Computed values

compound, system, method, remark, result
a-InGaZnO4 at a low density of 5.53 g/cm³, "O atom (neighbours Ga at 1.91 Å (which has 4 O), Zn at 1.99 Å (4 O), Zn at 1.99 Å (4 O), Zn at 2.07 Å (4 O); 2.94 Å from the defect) at an O vacancy (charge +1; the missing O was bonded to 1 In, 1 Ga and 1 Zn; nearest metals Ga at 1.7 Å, Zn at 1.9 Å, In at 2.3 Å, Ga at 2.8 Å and Ga at 3.3 Å)", r²SCAN, a learned potential made the glass; this form is never the stable one in HSE06, s-orbital spin population in the atom's PAW sphere 0.005 electrons; p-orbital spin population in the atom's PAW sphere 0.055 electrons
α-cristobalite SiO2(101) with 4.9 single silanols per nm², "etch step (*CH2)(*O)2SiF + HF(g) + NH3(g) → (*CH2)(*O)SiF2 + *OH + NH3(g) (HF breaking the Si-O back bond, with NH3 as the proton's relay; CH2 in place of one of the site's O neighbours), 1.63 nm² cell", r2SCAN+rVV10, -, "slab HOMO energy vs. vacuum before the reaction step -8.19 eV; lowest unoccupied level of the slab relative to the vacuum level before reaction -1.49 eV; position of the slab's highest occupied electronic level after the step and loss of any gaseous product (vacuum level set to zero) -7.97 eV; bottom of the slab's unoccupied states relative to vacuum at the end of the step, with any evolved gas removed -1.47 eV"